Calculated properties

In₃La₂YGa₃ in Amm2, no. 38 | SCAN (remark: doubtful: it includes the strain energy of another functional's geometry) | energy of mixing from InYGa and InLaGa in the P-62m structure 5.379 meV/atom